Crystal & Space group & Case & Method & Result \\
\hline
tetragonal Cr$_2$Rh$_3$Zn & P4/mmm & - & PBEsol & unit-cell edge length a 2.988 angstrom; c lattice constant 8.853 angstrom; density 10.04 g/cm3; mean distance to the closest neighbouring atom 2.554 angstrom; separation of the closest pair of atoms 2.530 angstrom \\
monoclinic SnGe$_9$Si$_2$ & Cm & neutral Si$_{Ge}$ defect (site 8 of 9), 36-atom supercell & LDA & calculated E$_{LUMO}$ − E$_{HOMO}$ 0.094 eV \\